bare monoclinic-phase HfO2 (-111) substrate, surface Hf atom (bonded to 6 O, and to Cl of the adsorbate; 1.2 Å below the adsorbate-free surface's top heavy atom; one of 2 alike) beside the adsorbed product of the step HfCl3* → HfCl2* + Cl* (earlier: HfCl4 dissociates at its bond to Cl), surface coverage 0.76 nm⁻² | r2SCAN ΔSCF on r2SCAN+rVV10 geometries (remark: its lab check passed, but had no case like this; the product may have lower forms; less sure for a transition metal in a compound) | ΔBE(Hf 4f7/2) vs. the substrate peak: 0.17 eV | initial-state component of the Hf 4f7/2 binding energy shift with respect to the substrate line: 0.14 eV | final-state component of the Hf 4f7/2 CLS (referenced to the substrate line): 0.03 eV
α-cristobalite SiO2 (101) with silanol number αOH = 4.9 nm⁻² (single silanols), Hf atom (in ClH2HfO2; bonded to 2 O and Cl, and to 2 O of the surface) of the adsorbed product of the step O-HfCl2(OH)* + H2O → O-HfCl(OH)2* + HCl (earlier: HfCl4 binds at O-H and loses Cl as HCl, then H2O replaces the grafted group's Cl with OH, releasing HCl), surface coverage 0.61 nm⁻² | PBEsol ΔSCF on r2SCAN+rVV10 geometries (remark: not checked against measurements; the product may have lower forms; less sure for a transition metal in a compound) | Hf 4f7/2 chemical shift referenced to the hafnium atom bonded to 4 Cl in the free HfCl4 molecule: -1.14 eV